Simulation summary

harmonic transition-state theory on RPBE//rev-vdW-DF2 run on elementary step Ir(acac)(CO)* → Ir(CO)* + acac* over Ir(211), acac: acetylacetonate (remark: the barrier may be too low, as DFT didn't follow the whole path) finished: 200 °C forward rate constant, log10(k/s⁻¹) = 13.0, 300 °C forward rate constant, log10(k/s⁻¹) = 13.1, 400 °C forward rate constant, log10(k/s⁻¹) = 13.1, 300 °C reverse rate constant per site at unit coverages, log10(k/s⁻¹) = 6.3
harmonic transition-state theory on optB88-vdW//rev-vdW-DF2 run on elementary step CH2CHCHC* → CHCHCHC* + H* on Si-terminated MoSi2(10-11) (hexagonal phase) (remark: the same calculation in rev-vdW-DF2 missed its lab check on barriers; the barrier may be too low, as DFT didn't follow the whole path) finished: 200 °C forward rate constant, log10(k/s⁻¹) = 4.6, 300 °C forward rate constant, log10(k/s⁻¹) = 6.1, 400 °C forward rate constant, log10(k/s⁻¹) = 7.1, 300 °C reverse rate constant per site at unit coverages, log10(k/s⁻¹) = 4.4
harmonic transition-state theory on optB88-vdW//rev-vdW-DF2 run on reaction Ru(C2H5)Cp(CO)2* + H* → Ru(C2H5)(CO)2* + CpH* on Ru(10-15) (remark: the same calculation in rev-vdW-DF2 missed its lab check on barriers; only an estimate, as no saddle converged) finished: log10 of the forward rate coefficient in s⁻¹ per surface site at 200 °C, for unit coverages of the reactants = -3.4, log10 of the forward rate coefficient in s⁻¹ per surface site at 300 °C, for unit coverages of the reactants = -0.3, log10 of the forward rate coefficient in s⁻¹ per surface site at 400 °C, for unit coverages of the reactants = 1.8, 300 °C reverse rate constant per site at unit coverages, log10(k/s⁻¹) = -13.2
harmonic transition-state theory on r2SCAN+rVV10//rev-vdW-DF2 run on I transfer from Al(N(CH3)2)3I* to the Al-terminated γ-TiAl(110) surface to give Al(N(CH3)2)3* and I* (remark: the same calculation in rev-vdW-DF2 missed its lab check on barriers; the slab's lower magnetic state isn't used) finished: 200 °C forward rate constant, log10(k/s⁻¹) = 4.3, 300 °C forward rate constant, log10(k/s⁻¹) = 5.9, 400 °C forward rate constant, log10(k/s⁻¹) = 7.1, 300 °C reverse rate constant per site at unit coverages, log10(k/s⁻¹) = 2.9
harmonic transition-state theory on r2SCAN+rVV10//rev-vdW-DF2 run on surface dissociation step CH3C(CH2)N* + * → CH3C(CH)N* + H* on Al/Ni-terminated NiAl(110) (remark: the same calculation in rev-vdW-DF2 missed its lab check on barriers) finished: 200 °C forward rate constant, log10(k/s⁻¹) = 8.2, 300 °C forward rate constant, log10(k/s⁻¹) = 9.0, 400 °C forward rate constant, log10(k/s⁻¹) = 9.7, 300 °C reverse rate constant per site at unit coverages, log10(k/s⁻¹) = 7.8
harmonic transition-state theory on optB88-vdW//rev-vdW-DF2 run on elementary step C2H2* → CHC* + H* on the Ni-terminated (100) surface of δ-Ni2Si (axes b < a < c) (remark: the same calculation in rev-vdW-DF2 missed its lab check on barriers) finished: 200 °C forward rate constant, log10(k/s⁻¹) = 2.8, 300 °C forward rate constant, log10(k/s⁻¹) = 4.7, 400 °C forward rate constant, log10(k/s⁻¹) = 6.1, 300 °C reverse rate constant per site at unit coverages, log10(k/s⁻¹) = 7.2, log10 of the reaction probability per incident gas molecule at 300 °C = 0.0
harmonic transition-state theory on r2SCAN+rVV10//rev-vdW-DF2 run on splitting of surface-bound Mo(N(CH3)2)4 into the adsorbates Mo(CH3NCH2)(N(CH3)2)3 and H on the (110) face of molybdenum carrying 4.6 preadsorbed oxygen atoms per nm², surface cell area 1.75 nm² (remark: the same calculation in rev-vdW-DF2 missed its lab check on clean surfaces' barriers; may be too fast, as any rise to the separated fragments isn't counted) finished: 200 °C forward rate constant, log10(k/s⁻¹) = 8.6, 300 °C forward rate constant, log10(k/s⁻¹) = 9.4, 400 °C forward rate constant, log10(k/s⁻¹) = 9.9, log10 γ (reaction probability per gas-phase collision with the surface, no blocking by the layer, 300 °C) = 0.0
harmonic transition-state theory on optB88-vdW//rev-vdW-DF2 run on H transfer from adsorbed SiH2Cl2 to the Si/Ti-terminated C54-TiSi2(131) surface (unit cell with a < b < c) to give SiHCl2* and H* (remark: the same calculation in rev-vdW-DF2 missed its lab check on barriers; it probably has a faster way to split) finished: 200 °C forward rate constant, log10(k/s⁻¹) = 12.4, 300 °C forward rate constant, log10(k/s⁻¹) = 12.4, 400 °C forward rate constant, log10(k/s⁻¹) = 12.4, 300 °C reverse rate constant per site at unit coverages, log10(k/s⁻¹) = 7.8, log10 of the reaction probability per incident gas molecule at 300 °C = 0.0
harmonic transition-state theory on rev-vdW-DF2 run on NH2(ads) → NH(ads) + H(ads) on Si-terminated CoSi2(111) (remark: this method missed its lab check on barriers) finished: 200 °C forward rate constant, log10(k/s⁻¹) = -1.0, 300 °C forward rate constant, log10(k/s⁻¹) = 1.5, 400 °C forward rate constant, log10(k/s⁻¹) = 3.3, 300 °C reverse rate constant per site at unit coverages, log10(k/s⁻¹) = 7.4
harmonic transition-state theory on RPBE//rev-vdW-DF2 run on surface dissociation step CH3CH2C* + * → CH3CHC* + H* on Co/Si-terminated CoSi(100) finished: 200 °C forward rate constant, log10(k/s⁻¹) = 6.4, 300 °C forward rate constant, log10(k/s⁻¹) = 7.6, 400 °C forward rate constant, log10(k/s⁻¹) = 8.5, 300 °C reverse rate constant per site at unit coverages, log10(k/s⁻¹) = 8.5
harmonic transition-state theory on rev-vdW-DF2 run on Al(CH3)2* → Al(CH3)* + CH3* on Rh(111) (remark: this method missed its lab check on barriers; no saddle was found on the path) finished: 200 °C forward rate constant, log10(k/s⁻¹) = 12.9, 300 °C forward rate constant, log10(k/s⁻¹) = 13.0, 400 °C forward rate constant, log10(k/s⁻¹) = 13.0, 300 °C reverse rate constant per site at unit coverages, log10(k/s⁻¹) = 10.8
harmonic transition-state theory on r2SCAN+rVV10//rev-vdW-DF2 run on CH2CNCH(ads) → CH2CNC(ads) + H(ads) on Al-terminated RuAl(100) (remark: the same calculation in rev-vdW-DF2 missed its lab check on barriers; the program warned about an electronic state; the barrier may be far too high, as the path may not begin at the reactant's lowest pose) finished: 200 °C forward rate constant, log10(k/s⁻¹) = -0.7, 300 °C forward rate constant, log10(k/s⁻¹) = 1.9, 400 °C forward rate constant, log10(k/s⁻¹) = 3.7, 300 °C reverse rate constant per site at unit coverages, log10(k/s⁻¹) = 8.1
harmonic transition-state theory on rev-vdW-DF2 run on CH3NH2* decomposition to CH3* + NH2* on an Si-terminated MnP-type RhSi(011) slab with axes labelled so that b < a < c (remark: this method missed its lab check on barriers) finished: 200 °C forward rate constant, log10(k/s⁻¹) = -4.6, 300 °C forward rate constant, log10(k/s⁻¹) = -1.5, 400 °C forward rate constant, log10(k/s⁻¹) = 0.7, 300 °C reverse rate constant per site at unit coverages, log10(k/s⁻¹) = -9.4, log10 of the reaction probability per incident gas molecule at 300 °C = -6.2
harmonic transition-state theory on optB88-vdW//rev-vdW-DF2 run on H-transfer step from adsorbed CH3C(CH2)OH to the Cu(111) surface, CH3C(CH2)OH* → CH2C(CH2)OH* + H* (remark: the same calculation in rev-vdW-DF2 missed its lab check on barriers) finished: 200 °C forward rate constant, log10(k/s⁻¹) = 0.7, 300 °C forward rate constant, log10(k/s⁻¹) = 2.7, 400 °C forward rate constant, log10(k/s⁻¹) = 4.2, 300 °C reverse rate constant per site at unit coverages, log10(k/s⁻¹) = 7.0, log10 of the reaction probability per incident gas molecule at 300 °C = -8.0
harmonic transition-state theory on rev-vdW-DF2 run on Cl loss from adsorbed Mo(NH3)Cl4 to give Mo(NH3)Cl3* and Cl* on β-Mo2N(001) with Mo/N termination (remark: this method missed its lab check on barriers) finished: 200 °C forward rate constant, log10(k/s⁻¹) = 8.3, 300 °C forward rate constant, log10(k/s⁻¹) = 9.1, 400 °C forward rate constant, log10(k/s⁻¹) = 9.7, 300 °C reverse rate constant per site at unit coverages, log10(k/s⁻¹) = 7.7
harmonic transition-state theory on optB88-vdW//rev-vdW-DF2 run on the reaction C6H6* → cyclo[CCHCHCHCHCH]* + H* on Ru/Si-terminated CsCl-type RuSi(110) (remark: the same calculation in rev-vdW-DF2 missed its lab check on barriers; the barrier may be too low, as DFT didn't follow the whole path) finished: 200 °C forward rate constant, log10(k/s⁻¹) = 3.4, 300 °C forward rate constant, log10(k/s⁻¹) = 5.2, 400 °C forward rate constant, log10(k/s⁻¹) = 6.5, 300 °C reverse rate constant per site at unit coverages, log10(k/s⁻¹) = 6.7, log10 of the reaction probability per incident gas molecule at 300 °C = -6.2